Task: estimate the r2SCAN + Landauer transport result for O at the asymmetric 61.9° grain boundary (1 -5 5)/(-7 -1 1) (Σ17) in bcc Mo (lowest-energy configuration found, 2.82 solute atoms/nm²) (remark: this method missed its lab check on pure metals' clean boundaries; the solute changed the boundary's structure; a lower structure may exist).
Answer: specific resistance added to the clean boundary's 0.195 fΩ m², specific resistance 1.15 fΩ m², mean electron reflection probability (incident from the (1 -5 5) grain) 56.8 %, mean electron reflection probability (incident from the (-7 -1 1) grain) 59.1 % and Landauer conductance per area 0.5055 ×10¹⁵ S/m²